Computed values

slab model of the tetragonal ZrO2 (001) surface (P42/nmc, free-standing, 7 cation layers), indices based on a 3.6 × 3.6 × 5.2 Å unit cell, bare surfaces; r2SCAN+rVV10 (remark: not checked against measurements); ⟨d_bond⟩ in cation layer 1 from the surface (both faces averaged): 2.055 Å; ⟨d_bond⟩ in cation layer 2 from the surface (both faces averaged): 2.118 Å; ⟨d_bond⟩ in cation layer 3 from the surface (both faces averaged): 2.140 Å; ⟨d_bond⟩ in cation layer 4 from the surface (both faces averaged): 2.145 Å
slab model of the monoclinic Hf0.5Zr0.5O2 (-101) surface (P21/c, free-standing, 5 cation layers), Hf/Zr/Hf/Zr plane sequence, bare faces; r2SCAN+rVV10 (remark: not checked against measurements); layer-averaged bond length for cation layer 1 (layer 1 at the face with the higher vacuum level): 2.067 Å; layer-averaged bond length for cation layer 2 (layer 1 at the face with the higher vacuum level): 2.132 Å; layer-averaged bond length for cation layer 3 (layer 1 at the face with the higher vacuum level): 2.142 Å; layer-averaged bond length for cation layer 4 (layer 1 at the face with the higher vacuum level): 2.132 Å; layer-averaged bond length for cation layer 5 (layer 1 at the face with the higher vacuum level): 2.069 Å
free-standing (101) slab of polar orthorhombic (Pca21) HfO2 with 6 cation layers, polar c axis, bare surfaces; r2SCAN+rVV10 (remark: not checked against measurements; it may have no barrier to the lower form; only metastable); mean metal–ligand bond distance ⟨d⟩ in metal layer 1 numbered from the positive polar face: 2.031 Å; mean metal–ligand bond distance ⟨d⟩ in metal layer 2 numbered from the positive polar face: 2.139 Å; mean metal–ligand bond distance ⟨d⟩ in metal layer 3 numbered from the positive polar face: 2.115 Å; mean metal–ligand bond distance ⟨d⟩ in metal layer 4 numbered from the positive polar face: 2.136 Å; mean metal–ligand bond distance ⟨d⟩ in metal layer 5 numbered from the positive polar face: 2.109 Å; mean metal–ligand bond distance ⟨d⟩ in metal layer 6 numbered from the positive polar face: 2.063 Å